First-principles data

Cr3Si-type Nb3Al, Y substituting for Nb, site fraction 1/24 by GGA-PBEsol → substitution energy 1.02 eV
tetragonal TaW2 [I4/mmm, no. 139], Mo substituting for W, site fraction 1/18 by r²SCAN → substitution energy -0.11 eV
orthorhombic Sr2Pt4Al3Si [C222, no. 21], Ni substituting for Al (4-fold site), site fraction 1/9 by PET-OMat-S (machine-learned potential) → substitution energy 1.06 eV
β-Y2Si2O7, Sn substituting for Si, site fraction 1/6 by r2SCAN+rVV10 → substitution energy 5.22 eV
monoclinic HfSe3 [P2_1/m, no. 11], La substituting for Hf, site fraction 1/8 by r2SCAN+D3(BJ)+SOC (remark: doubtful: it includes the strain energy of another functional's geometry) → substitution energy -0.32 eV
zinc blende CdS, Sr substituting for Cd, site fraction 1/16 by r²SCAN → substitution energy -2.41 eV
GaAl3Sb4 [Pm], In substituting for Ga, 1 in 4 by vdW-DF-cx (remark: doubtful: it includes the strain energy of another functional's geometry) → substitution energy 0.16 eV
monoclinic Ga2SeTe2 [Cc, no. 9], Cl substituting for Se, site fraction 1/6 by r2SCAN+D3(BJ)-ATM → substitution energy 0.17 eV
Nb3Si2 [P4/mbm], Sr substituting for Nb (6-fold site), 1 in 18 by r2SCAN+SOC → substitution energy 3.32 eV
Zr6C2N [P-31m], Nb substituting for Zr, 1 in 18 by GAM (remark: doubtful: it includes the strain energy of another functional's geometry) → substitution energy 0.39 eV
Nb3Al2C [P4132], Co substituting for Nb, 1 in 12 by r²SCAN → substitution energy 2.06 eV
Nb2C [P-3m1], O substituting for C, 1 in 9 by SevenNet-0 (machine-learned potential) → substitution energy -1.30 eV
trigonal Zr3Cr8Al [P3m1, no. 156], W substituting for Zr (next to 12 Cr and 4 Zr), site fraction 1/9 by r2SCAN+SOC → substitution energy 0.17 eV
CaLa5S8 [I-4], Sr substituting for La (site 1 of 2), 1 in 10 by PET-OMat-S (machine-learned potential) → substitution energy -0.22 eV
NaYP2O7 [P21], Ge substituting for P (site 1 of 2), 1 in 8 by r²SCAN → substitution energy 5.42 eV
TaMoN [P4/nmm], Sb substituting for Mo, 1 in 8 by AM05 (remark: doubtful: it includes the strain energy of another functional's geometry) → substitution energy 2.77 eV